First-principles data

PBE0@PBE gives a sheet of 1T-HfSe2 [P-3m1] (1 ML) an IP of 6.38 eV.

HSE03 predicts that the (010) surface of InAl2As3 [Cc] (12.3 Å film) has an IP of 5.50 eV.

HSE06+D3 predicts that a sheet of Li2TeCl6 [P-31m] (layer count 2) has an IP of 7.77 eV.

HISS gives a (11-20)-oriented B4PAsSb2 surface [R3m] (3.5 Å thick film) an IP of 6.10 eV.

HSE gives the (010) surface of In2PAs [Cm] (8.5 Å film) an IP of 5.48 eV.

r2SCAN+rVV10 predicts that a sheet of TlGeF2Br [P2_1/m] (layer count 3) has an IP of 6.09 eV.

GGA-PBEsol gives a (001)-oriented NaMgSb surface [P4/nmm] (7.6 Å thick film) an IP of 3.19 eV.

GGA-PBEsol gives a (11-20)-oriented SnGe4Se2Te3 surface [R3m] (4.1 Å thick film) an IP of 4.55 eV.

HSE gives the (010) surface of Bi5Sb7 [Cm] (13.2 Å film) (remark: doubtful: the cells may differ in a second way, such as a distortion that only some of them made, so their differences needn't come from the stated change) an IP of 4.45 eV.

GGA-PBEsol gives a (100)-oriented Ge4Si surface [C2/m] (11.5 Å layer with hydrogen surface passivation) an IP of 4.56 eV.

r²SCAN gives a (001)-oriented SnNb2O6 surface [C2/c] (8.3 Å thick film) an IP of 7.04 eV.

GGA-PBEsol gives the (11-20) surface of PbSnTe2 [R-3m] (4.5 Å film) an IP of 4.58 eV.

GGA-PBEsol predicts that an As-on-S substitution (site 1 of 3) in a sheet of Hf2Pt2S3Se5 (1/9 substitution) (remark: doubtful) has an IP of 5.42 eV.

r²SCAN gives a (100)-oriented CdZnSe2 surface [Pmn2_1] (6.2 Å thick film) an IP of 6.10 eV.

LDA gives a (001)-oriented MgHgO2 surface [C2/c] (5.3 Å thick film) an IP of 6.15 eV.

r2SCAN+SOC gives a (11-20)-oriented SrCuAs surface [P6_3/mmc] (8.4 Å thick film) an IP of 3.45 eV.

r²SCAN gives the (110) surface of half-Heusler TaCoSn [F-43m] (8.3 Å film) an IP of 4.42 eV.

r²SCAN gives a (010)-oriented Rb2LiVS4 surface [Fddd] (9.8 Å thick film) an IP of 5.25 eV.

r2SCAN+D3(BJ) gives a sheet of TiSn4S9Se [Cm] (layer count 2) an IP of 6.39 eV.

HSEsol predicts that a sheet of WMoS4 [Cmm2] (layer count 4) has an IP of 5.70 eV.

SCAN+rVV10 gives a (111)-oriented cubic Rb2PdI6 surface (19.1 Å thick film) an IP of 5.70 eV.

HSE predicts that a (001)-oriented Ca2MgO3 surface [Immm] (19.5 Å thick film) has an IP of 4.10 eV.

HSE predicts that a (110)-oriented Ag2TeS surface [Cmc2_1] (4.1 Å thick film) has an IP of 5.83 eV.

GGA-PBEsol gives a (100)-oriented Li2AgAsS4 surface [I-42m] (13.9 Å thick film) an IP of 5.68 eV.